Computed values

monoclinic Y$_{2}$CrMoCSi$_{2}$ in Cm | DFT-PBEsol | average DOS within approximately ±0.2 eV of the Fermi level 0.346 states/eV per atom
trigonal MnIr$_{3}$Al$_{2}$ in P$\bar{3}$m1, at 10 gigapascals | PBEsol+SOC | average DOS within approximately ±0.2 eV of the Fermi level 0.353 states/eV per atom | largest local spin magnetic moment μ$_{spin}$ 3.311 μB | max. abs. orbital moment on a single atom 0.077 μB
CoNiSi in P63/mmc | SCAN (remark: doubtful: the average over energy may be far from the value at the Fermi level itself, and can even change the other way) | average DOS within approximately ±0.2 eV of the Fermi level 0.709 states/eV per atom
rhombohedral Nb$_{2}$V$_{3}$Fe in R$\bar{3}$m, (0001) biaxial strain, ε = +0.8% | DFT-PBEsol | average DOS within approximately ±0.2 eV of the Fermi level 0.932 states/eV per atom | E$_{strained}$ − E$_{unstrained}$ 1.382 meV atom⁻¹ | mean in-plane stress σ$_{∥}$ (positive = tensile) 2.090 GPa
tetragonal AgCu$_{3}$Zn$_{4}$ in P4/mmm, -1.5% uniaxial strain parallel to [001] | r2SCAN-L | average DOS within approximately ±0.2 eV of the Fermi level 0.240 states/eV per atom
tetragonal V$_{5}$Ru$_{4}$Co in P4/mmm, -2.25% (001) biaxial strain, out-of-plane dimension fixed | DFT-r2SCAN (remark: doubtful: the average over energy may be far from the value at the Fermi level itself, and can even change the other way) | average DOS within approximately ±0.2 eV of the Fermi level 0.965 states/eV per atom
monoclinic Hf$_{2}$PtNiSi$_{4}$ in Pm | AM05 | average DOS within approximately ±0.2 eV of the Fermi level 0.284 states/eV per atom
B1 cadmium oxide, -4.5% uniaxial strain parallel to [001] | SCAN | average DOS within approximately ±0.2 eV of the Fermi level 0.062 states/eV per atom | E$_{strained}$ − E$_{unstrained}$ 13.95 meV atom⁻¹ | axial stress under uniaxial loading (tensile positive) -8.133 GPa
trigonal ZrWSe$_{2}$Te$_{2}$ in P$\bar{3}$m1 | LDA+SOC | average DOS within approximately ±0.2 eV of the Fermi level 0.511 states/eV per atom
Ni3O4 in Cmmm | MS-PBEl | average DOS within approximately ±0.2 eV of the Fermi level 0.817 states/eV per atom
tetragonal Hf$_{5}$W$_{4}$ in I4/mmm | DFT-PBEsol | average DOS within approximately ±0.2 eV of the Fermi level 1.143 states/eV per atom
Gd2BiO2 in I4/mmm, +4.5% shear strain between [100] and [001] | PBEsol+U | average DOS within approximately ±0.2 eV of the Fermi level 0.125 states/eV per atom | degree of spin polarisation around E$_{F}$ -0.81 % | largest local spin magnetic moment μ$_{spin}$ 6.856 μB